First-principles data

Within DFT-r2SCAN, Pt2ZrIn (space group No. 194) is found to have a color coordinate L* of 72, a CIELAB a* of -8, a CIE b* of -6 and a chroma in the CIE L*a*b* colour space of 10. HfZr2Ni3Al3 (space group No. 38) was studied in DFT-r2SCAN, where its average volume per atom equals 15.7 Å3/atom. Within DFT-r2SCAN, CrPd6Zn5 (space group No. 65) is found to have a Cr 3d electron count per atom (filled states) of 5.0, an occupied Cr 3d band center relative to the Fermi level of -1.73 eV, a Pd 4d electron count per atom (filled states) of 9.5, an occupied Pd 4d band center relative to the Fermi level of -3.31 eV, a Zn 3d electron count per atom (filled states) of 10 and an occupied Zn 3d band center relative to the Fermi level of -7.43 eV. Within DFT-r2SCAN, Pd8InSb2 (space group No. 12) is found to have a mean Bader atomic volume of palladium of 16.7 Å3, a mean Bader atomic volume of indium of 15.4 Å3 and a mean Bader atomic volume of antimony of 17.5 Å3. Ba6O3NF2 (space group C2/m) was studied in DFT-r2SCAN, where its computed electronic band gap equals 0.00 eV. Within DFT-r2SCAN, LuPt (space group Pnma) is found to have an elastic constant C44 of 51.6 GPa, an elastic constant C55 of 37.6 GPa and an elastic constant C66 of 56.3 GPa. Within DFT-r2SCAN, MgMnInS4 (space group Imma) is found to have a computed band gap in the semiconducting spin channel of 1.78 eV. SrRhZn11 (space group C2/m) was studied in DFT-r2SCAN, where its R(450 nm) equals 62 %, its R(550 nm) equals 64 %, its R(633 nm) equals 66 % and its R(650 nm) equals 68 %. Within DFT-r2SCAN, tetragonal spinel LiZnNbO4 is found to have a shear modulus of 52.5 GPa, a modulus of elasticity of 138 GPa, a Poisson coefficient of 0.32, a density ρ of 4.94 g/cm³, a bulk modulus of elasticity of 125 GPa and a universal elastic anisotropy index of 0.92. Na3NiCr3S8 (space group No. 166) was studied in DFT-r2SCAN, where its splitting between the top valence band and the next same-spin band equals 0.00 eV. Within DFT-r2SCAN, BaInSn3 (space group No. 63) is found to have a R(450 nm) of 64 %, a R(550 nm) of 60 %, a R(633 nm) of 60 % and a R(650 nm) of 59 %. Within DFT-r2SCAN, TiNbSnB (space group No. 187) is found to have a ΔH_f of -0.54 eV atom⁻¹. Within DFT-HSE06, SrAcOsO6 (space group P-31c) is found to have a computed electronic band gap of 1.02 eV. Within DFT-r2SCAN, Rb2AlHF4 (space group No. 123) is found to have an energy separation ΔE to the next valence band of 1.68 eV. Within r2SCAN+U, LaCeBr6 (space group No. 174) is found to have an on-site magnetic moment m_Ce of 1.00 Bohr magnetons. Within DFT-r2SCAN, beta-Ca(BH4)2 (space group No. 84) is found to have a Pugh's ratio B/G of 1.76, a longitudinal speed of sound of 5.45 km/s, a transverse speed of sound of 3.09 km/s, a Debye-averaged speed of sound of 3.44 km/s, a θ_D of 494 K and a minimum lattice thermal conductivity κ_min of 1.5 W m⁻¹ K⁻¹. Within DFT-r2SCAN, Ca4Sn5Ge2 (space group No. 10) is found to have a DOS at E_F with SOC of 0.36 per eV per atom. Within DFT-r2SCAN, Ca8Mg2Pt (space group No. 12) is found to have an intraband plasma frequency of 2.95 eV, an RMS Fermi velocity of 3.33 ×10⁵ m/s, a bulk resistivity × electron mean free path of 20.9 ×10⁻¹⁶ Ω m², a lowest free-carrier plasma energy of 2.87 eV, a largest intraband plasma frequency of 2.99 eV and a best-axis ρλ of 19.5 ×10⁻¹⁶ Ω m². Within DFT-r2SCAN, BiPtGaO6 (space group P-31c) is found to have an elastic constant C11 of 285 GPa, an elastic constant C12 of 113 GPa, an elastic constant C13 of 107 GPa, an elastic constant C33 of 174 GPa, an elastic constant C44 of 108 GPa and an elastic constant C15 of 4.3 GPa. Within DFT-r2SCAN, Sc2CuAl3 (space group No. 166) is found to have an intraband plasma frequency of 4.80 eV, an RMS Fermi velocity of 4.82 ×10⁵ m/s, a bulk resistivity × electron mean free path of 11.0 ×10⁻¹⁶ Ω m², a lowest free-carrier plasma energy of 4.64 eV, a largest intraband plasma frequency of 5.10 eV and a best-axis ρλ of 9.56 ×10⁻¹⁶ Ω m². BaEu2V2O8 (space group R-3m) was studied in DFT-r2SCAN, where its ΔH_f equals -3.12 eV atom⁻¹. PtCuZn2 (space group P4/mmm) was studied in DFT-r2SCAN, where its orbital-resolved DOS at E_F for Pt 5d (eV⁻¹ per Pt atom) equals 0.27, its orbital-resolved DOS at E_F for Cu 3d (eV⁻¹ per Cu atom) equals 0.13 and its orbital-resolved DOS at E_F for Zn 3d (eV⁻¹ per Zn atom) equals 0.009. PdSe2S4Cl2 (space group No. 2) was studied in r2SCAN+rVV10, where its average volume per atom equals 24.2 Å3/atom. K2UNp2Te6 (space group No. 12) was studied in r2SCAN+rVV10, where its average volume per atom equals 39.0 Å3/atom.